Calculated properties

Q: What does r²SCAN+rVV10 give for a shorted capacitor of polar (Pca21) Hf0.5Zr0.5O2 (111) between Ir(111) electrodes (6 cation planes thick, ordered alloy, fcc Ir strained to fit the film, abrupt single-domain model, polarization counted from cubic fluorite, with 1/2 O removed for each outermost cation at its top interface, polarized toward the top interface, at the interface that the polarization points away from) (remark: not checked against measurements)?
A: The N_contacts/A for Zr(film)–Ir(electrode) is 13.3 per nm², the shortest contact distance between film Zr and electrode Ir atoms is 3.04 angstrom and the average Zr(film)–Ir(electrode) bond length is 3.39 angstrom.